First-principles data

Within DFT (r2SCAN), monoclinic GaIn3N2Sb2 (Pm, no. 6) (uniaxial strain ∥ [001]: +2.4%, transverse dimensions constant) is found to have a uniaxial stress, positive in tension of 1.076 GPa. Within MS-B86bl, rhombohedral Sb6MoO12 (R-3, no. 148) (remark: doubtful) is found to have a mean electron effective mass of 1.44 electron masses.